Computed values

When AgScZrSe4 [Imma, no. 74] is calculated with r2SCAN+rVV10, the nearest neighbours (Ag–Se) is 2.57 Å, the nearest neighbours (Zr–Se) is 2.68 Å and the nearest neighbours (Sc–Se) is 2.70 Å.
We ran r2SCAN shifted to the HSE06 gap on KNaPdF6 [P312, no. 149] and found that its onset of direct absorption at 1 per μm is 4.77 eV, its calculated onset above band gap is 0.09 eV, its onset of direct absorption at 10 per μm is 6.44 eV, its direct absorption at 589 nm is 0.00 per μm and its efficiency of an ideal solar cell 0.5 μm thick by direct absorption is 0.0 %.
When Gd3TaO7 [Cmcm, no. 63] is calculated with DFT (r2SCAN), the elastic constant (C44) is 81.1 GPa, the elastic constant (C55) is 113 GPa and the elastic constant (C66) is 81.4 GPa.
We ran r2SCAN+rVV10 on FrCl4 [P1, no. 1] and found that its distance to the next valence band is 0.03 eV.
We ran DFT (r2SCAN) on Sr2CuZn4Ge3 [P-4m2] and found that its interband ε2 (3 eV) is 16 and its interband ε2 (5 eV) is 7.5.
When Tl2ZnMnF6 [Fm-3m] is calculated with r2SCAN+U, the calculated least direct gap is 3.39 eV and the calculated band gap with spin-orbit coupling is 3.11 eV.
When MgTiPd2 [P4/mmm, no. 123] is calculated with DFT (r2SCAN), the volume is 16.0 Å³/atom.
We ran DFT (r2SCAN) on ScZrW4 [F-43m] and found that its unscreened plasma energy of free electrons is 4.08 eV, its lowest plasmon is 9.64 eV, its sunlight absorbed by an opaque piece is 38 %, its daylight through a 10 nm film is 12 % and its mean interband ε2 from 800 to 2500 nm is 46.
We ran r2SCAN+U+rVV10 on Rb3MnCl7 [P4/mbm, no. 127] and found that its energy above hull is 44 meV/atom and its density is 3.00 g/cm³.
When Cs2TcBr5F [I4mm, no. 107] is calculated with r2SCAN+rVV10 shifted to the HSE06 gap, the refractive index at long wavelengths is 1.93, the electronic permittivity is 3.71, the refractive index at 589 nm is 2.02, the birefringence at long wavelengths is 0.123, the birefringence at 589 nm is 0.167 and the Abbe number is 11.
We ran r2SCAN+rVV10 on Rb2PaCl7 [C2/c, no. 15] and found that its nearest neighbours (Pa–Cl) is 2.59 Å and its nearest neighbours (Rb–Cl) is 3.26 Å.
When Zn5Bi [P6/mmm, no. 191] is calculated with DFT (r2SCAN), the reflectance (450 nm) is 83 %, the reflectance (550 nm) is 84 %, the reflectance (633 nm) is 80 % and the reflectance (650 nm) is 80 %.
We ran DFT (r2SCAN) on LaZn6 [Pnma, no. 62] and found that its volume is 17.3 Å³/atom.
We ran r2SCAN+rVV10 on PbGdCuSe3 [Cmcm, no. 63] and found that its electrons per atom (filled shells, Pb 6s) is 2.0, its band centre from the valence band top (filled shells, Pb 6s) is -7.67 eV, its electrons per atom (filled shells, Pb 6p) is 1.5, its electrons per atom (filled shells, Gd 5d) is 2.0, its electrons per atom (filled shells, Gd 4f) is 7.1 and its band centre from the valence band top (filled shells, Gd 4f) is -4.90 eV.
When Ca2Ag2Zn [P4/mbm, no. 127] is calculated with DFT (r2SCAN), the volume is 24.1 Å³/atom.
We ran r2SCAN shifted to the HSE06 gap + spin-orbit coupling on Ba2BiTaO6 [R-3] and found that its refractive index at long wavelengths is 2.24, its electronic permittivity is 5.02, its refractive index at 589 nm is 2.34, its birefringence at long wavelengths is 0.021, its birefringence at 589 nm is 0.017 and its Abbe number is 14.